First-principles data

formula & space group & case & functional & remark & surface energy [J/m2] \\
\hline
Co₃Fe₂Mn & P3̄m1, No. 164 & (112̄0) facet & DFT-r2SCAN & - & 2.72 \\
LiMg3IrPtGa2 & P-3m1 & (0001) surface & r2SCAN+rVV10 & - & 0.65 \\
YCuSe2 & P3m1 & (01-13) surface & DFT-r2SCAN & - & 0.46 \\
Re₂Hf₃N & P4₁32, No. 213 & (110) facet & DFT-r2SCAN & - & 2.53 \\
CuGeO₃ & C2/m, No. 12 & (100) facet & r2SCAN+U+rVV10 & - & 0.28 \\
orthorhombic SiS₂ & - & (210) facet & r2SCAN+rVV10 & - & 0.12 \\
W₂HfBaK₂O₉ & P3m1, No. 156 & (101̄0) facet & DFT-r2SCAN & - & 1.41 \\
In₅Te & P3̄m1, No. 164 & (101̄0) facet & r2SCAN+rVV10 & perhaps lowered by a distortion & 0.48 \\